tetragonal Ca$_3$PbS$_4$ (space group #123), under 4 GPa by DD-RSH-CAM → calculated band gap 1.66 eV
orthorhombic Mg$_3$HgO$_4$ (space group #65) by r²SCAN → mean electron effective mass 0.26 electron masses
trigonal BaPbBO$_3$Br (space group #143) by HSE → calculated band gap 5.20 eV
rhombohedral LuAlB$_2$O$_6$ (space group #148) by GGA-PBEsol → bulk modulus 184 GPa
hexagonal BaCdSn (space group #194) by DFT-LDA → calculated band gap 0.00 eV
Cr2W (space group Fmmm) by BEEF-vdW → volume 13.2 Å³ per atom
BaAg2 (space group P6/mmm) by r²SCAN → density 6.558 g/cm³, lattice constant a 4.850 Å, lattice constant c 4.389 Å, mean distance from the Ag site to its 3 nearest neighbours 2.800 Å
monoclinic Sn$_2$Pb$_2$S$_2$TeSe (space group #6), under uniaxial strain of -1.2% in the [100] direction by r2SCAN+rVV10 → energy relative to the unstrained cell 0.318 meV/atom, uniaxial stress, positive in tension -0.304 GPa
orthorhombic InAl$_3$P$_4$ (space group #25), in the InAl$_3$As$_4$ lattice by HISS → calculated band gap 2.64 eV
orthorhombic Ca$_2$Pd$_2$In (space group #71) by r²SCAN → density of states within about 0.2 eV of the Fermi level 0.547 states/eV per atom, Drude plasma energy (mean over directions) 5.032 eV, resistivity times mean free path, ρλ (mean over directions) 13.16 10⁻¹⁶ Ω m²
tetragonal RuIr (space group #123) by GGA-PBEsol → elastic Debye temperature 512.5 K
monoclinic SnSi$_3$ (space group #8), (001) biaxial strain, ε = +1.5% by HSE → calculated band gap 0.82 eV